Calculated properties

Crystal; Symmetry; Method; R2SCAN gap without the coupling [eV]
triclinic CsTlVS3; P-1, triclinic; DFT-r2SCAN; 0.78